Formula & Symmetry & System & Method & Remark & Result \\
\hline
corundum (Al$_2$O$_3$) & - & O-site C adjacent to interstitial Cu (C$_\text{O}$–Cu$_\text{i}$), charge +1, spin 1, about C1 symmetry, nucleus: Cu with 1 C at 1.89 Å, 5 O at 1.98 to 2.11 Å and 2 Al at 2.21 to 2.27 Å, part of the defect, 1.89 Å from the atom with the most spin & HSE06 & not checked against measurements & e²Qq/h for ⁶³Cu -59.9 MHz; quadrupolar asymmetry parameter η$_Q$ 0.64 \\
hexagonal ZrB$_2$ & P6/mmm, no. 191 & vacancy-mediated K diffusion, on Zr's site, paired with a vacancy of Zr & r2SCAN & - & potassium Bader net charge in the minimum-energy state 0.55 e; μ(K) in the lowest-energy state 0 Bohr magnetons; defect relaxation volume in the ground state 4.0 Å^3; minimum K-B distance in the ground state 2.57 Å; minimum K-Zr distance in the ground state 3.07 Å \\
single Zn atom adsorbed at an A-type, square-microfaceted step of Ag(111) & - & - & RPBE & - & energy change on moving from the terrace to the foot of the step -0.325 eV \\
Rh thermal ALD process [RhCl(CO)$_2$]2/HCHO on Rh(111) & - & doses: 10 Pa for 2 s then 100 Pa for 10 s, with 5 s purges & a mean-field microkinetic model on rev-vdW-DF2 (worse than guessing on published processes) & this model missed its lab check; the model has no sink for the precursor's carbon, so any that stays limits growth; unlimited, CVD-like growth from an endless supply of gas & net GPC (Rh, 300 °C) 10 atoms/nm²; net GPC (Rh, 400 °C) 230 atoms/nm² \\
anatase TiO$_2$ & I4$_1$/amd, no. 141 & Ti-site Fe (Fe$_\text{Ti}$), net spin 3 μB at charge +1 and 4 μB at charge 0 & r2SCAN & the same atoms are lower as another defect; the host also self-traps holes; such barriers missed their lab check, and real ones can be far lower & non-radiative hole-capture barrier by Marcus theory, starting from charge state 0 0.00 eV \\
α-quartz SiO$_2$ & - & Si-site Ag (Ag$_\text{Si}$), net spin 2 μB at charge +1 and 1 μB at charge 0 & HSE06 & the same atoms are lower as another defect; such energies were too low in their lab check & vertical transition energy for radiative electron capture, initial charge state +1 6.14 eV; vertical absorption energy for exciting a valence band electron to the defect at charge +1 1.68 eV \\
polar orthorhombic HfO$_2$ & Pca2$_1$, no. 29 & Hf-site Y adjacent to interstitial H (Y$_\text{Hf}$–H$_\text{i}$), charge -1, spin 1/2, about C1 symmetry, nucleus: Hf with 7 O at 2.03 to 2.26 Å, 4.35 Å from the atom with the most spin & HSE06 & this charge is never the stable one; the electron may be partly the host's own; the isotropic part lacks core polarization & Hf-177 isotropic HFCC 17.8 MHz; dipolar ¹⁷⁷Hf hyperfine coupling constant T (A∥ = a$_{iso}$ + 2T) 0.89 MHz \\
reaction intermediate of Si-N bond cleavage by HF$_2$⁻ ions in water for Si(OH)$_3$-NHSiH$_3$, a molecular cluster model of silicon nitride & - & 6 further explicit waters, etchant at 1 mol/L, associative path; at this point: adduct & ωB97M-V/SMD//B3LYP-D4 & - & WBI(Si–N_leaving) 0.41; IAO net charge q(Si) of the central atom 1.89 e; IAO partial charge of the leaving nitrogen atom -0.94 e; WBI of the newly formed Si–F bond 0.51 \\
K_i in amorphous Y$_2$Si$_2$O$_7$ & - & charge +1, mean over cells' lowest sites & r2SCAN & a learned potential made the glass & Bader charge of K 0.85 e; total magnetization 0.0 Bohr magnetons \\
Zn substituting for Al near the a-Al$_2$O$_3$/a-InGaZnO$_4$ interface & - & 5.0 Å into the amorphous Al2O3 from interface 1, at a site bonded to 5 O & r2SCAN & one site in one model; one charge is only metastable; the glass itself may hold the carrier; the same calculation in HSE06 missed its lab check & E$_t$ − E$_v$ (+1/0), a-InGaZnO$_4$ -0.11 eV \\
hexagonal Zr & P6$_3$/mmc, no. 194 & substitutional Mo solute on the Zr site at the (0001) deformation fault (I2) & RPBE on r2SCAN geometries & not checked against measurements; a lower structure may be missing & segregation energy at the site closest to the fault plane (negative = bound) -0.066 eV; E$_{seg}$ at the most stable site near the fault, negative for binding -0.140 eV \\
amorphous In-Ga-Zn-O (In:Ga:Zn = 1:3:6) & - & O atom (bonded to 1 In, 1 Ga and 1 Zn; 3.05 Å from the defect) at an O vacancy with one H 2.9 Å away (charge -1; as H on metal; the missing O was bonded to 1 Ga and 3 Zn; the metals nearest to the vacant site are Zn at 1.7 Å, Ga at 1.7 Å, Zn at 1.7 Å, Zn at 2.6 Å and Zn at 2.9 Å) & r2SCAN & not checked against measurements; a learned potential made the glass; metals trap two of the electrons, and in HSE06 such forms are almost never as stable as charge +1; without the cell's charged background, about 0.2 eV higher per unit of positive charge; with the core hole its sign may differ & initial-state O 1s binding energy relative to the average for oxygen in the defect-free film -0.20 eV; defect-induced initial-state shift in the O 1s binding energy of the same atom -0.24 eV \\
OH-terminated amorphous InGaZnO$_4$ (6.9 OH nm⁻²) & - & band of the Ga-O stretch of OH bonded to Ga (the lower in wavenumber of 2 such; one mode per cell) at the reacting site after the step O-ZrCl3* + H2O → O-ZrCl2(OH)* + HCl (earlier: ZrCl4 binds at O-H and loses Cl as HCl), 1.2 nm² cell & rev-vdW-DF2 & not checked against measurements; one small patch, and a learned potential made the glass; other bonds also changed, which the equation doesn't show; the product may have lower forms & IR band intensity per simulation cell (electric field along the surface normal) 4.7 km/mol \\
zinc-blende GaAs & F-43m & S on As's site next to Sn on Ga's site, charge 0, C3v symmetry & RPBE at r2SCAN's lattice & the structure may be metastable in r2SCAN & ⟨d(S–Ga)⟩ (defect S, 3 neighbors, 64-site cell, 1 k-point) 2.378 Å \\
gaseous Pt(NH2) & - & name: amidoplatinum & ωB97M-V//ωB97X-D3(BJ) & not checked against measurements & adiabatic electron affinity E$_{ea}$ 1.35 eV \\
the reaction SiH2Br* → SiH2* + Br* on Si-terminated HfSi(210) (axes b < c < a) & - & - & optB88-vdW//rev-vdW-DF2 & not checked against measurements & reaction energy with each species adsorbed separately -0.37 eV \\
hydroxylated β-Ga2O3(010), with 5.8 terminal OH and 5.8 bridging OH per nm² & - & surface Ga atom (bonded to 5 O, and to O of the adsorbate; 1.8 Å below the adsorbate-free surface's top heavy atom) beside reacted acetylacetone (enol) (split into C5H7O2 (on Ga) and H (on O)), coverage 0.73 per nm² & r2SCAN ΔSCF on r2SCAN+rVV10 geometries & its lab check passed, but had no case like this; other products may be lower & binding energy offset of the gallium 2p3/2 photoemission peak from the substrate's own peak -0.12 eV; Ga 2p3/2 CLS in the initial-state approximation, relative to the substrate peak -0.30 eV; Ga 2p3/2 final-state shift vs. the substrate line 0.18 eV \\
rock-salt AlN co-doped with 16.7 at.% In and 16.7 at.% Gd (cation basis) & - & stress-free, one quasi-random Al32In8Gd8N48 cell & LDA & the same calculation in r2SCAN+rVV10 missed its lab check & relative energy with respect to the wurtzite phase 338.1 meV per formula unit \\
Ru diffusion along the Cu(111)/Ti(0001) coincidence interface & - & matched at 4:3 surface cells, rotated by 30°, Ti strained by -0.6% and -0.6% & PBEsol & the same calculation in r2SCAN missed its lab check; an idealized interface & excess energy of Ru on a substitutional site over the most favorable Ru configuration there 0.00 eV \\
solid Mo(dmamp)2(NtBu)2 & - & molecular crystal, space group P-1, 2 formula units per primitive cell, hypothetical packing copied from the W analogue & rev-vdW-DF2 & this method missed its lab check on differences between like compounds & zero-point energy change on sublimation -2.8 kJ mol⁻¹ \\
H at an interstitial site in amorphous In-W-Zn oxide (In:W:Zn = 3:1:2 at. ratio) & - & 155-atom sample no. 3 & HSE06 & a learned potential made the glass; the activation energy is too high, to judge by measurements on In-Ga-Zn oxides & effective long-range hopping barrier with the deepest site as energy zero, charge +1 1.34 eV \\
p(2×2)-O on Ru(0001) at a quarter monolayer in hcp hollows & - & band of the antisymmetric C-H stretch of CH3 bonded to three Ru (one mode per cell) at the reacting site after the step AlMe3 → AlMe2* + Me*, 1.0 nm² cell & r2SCAN+rVV10 & not checked against measurements; the product may have lower forms & IR band intensity per simulation cell (electric field along the surface normal) 0.0 km/mol \\
trigonal Nb$_2$N & P$\bar{3}$1m, no. 162 & Sn impurity, rich limits set by the pure elements or spontaneous vacancies, ignoring other compounds & PBEsol on r2SCAN geometries & the same calculation in r2SCAN missed its lab check; this route is in doubt & equilibrium activation energy Q for diffusion via Nb vacancies in the Nb-rich limit, measured from its lowest-energy site 6.11 eV; equilibrium activation energy for diffusion by the Nb vacancy mechanism, relative to its most stable site (N-rich limit) 4.50 eV \\
amorphous Ga-Zn oxide (Ga:Zn = 1:1) & - & Zn atom (neighbours O at 1.95, 1.98, 2.06, 2.10 and 2.44 Å; nearest metal Zn at 2.98 Å; 3.72 Å from the defect) at interstitial H (charge +1; as a hydroxyl; nearest metals Ga at 2.4 Å, Ga at 2.5 Å, Ga at 2.6 Å, Zn at 2.9 Å and Zn at 3.1 Å) & HSE06 ΔSCF on r2SCAN geometries & not checked against measurements; a learned potential made the glass; includes a lasting rearrangement of the glass; without the cell's charged background, about 0.2 eV higher per unit of positive charge & Zn 2p core-level binding energy shift relative to the Zn average in the defect-free film -0.07 eV \\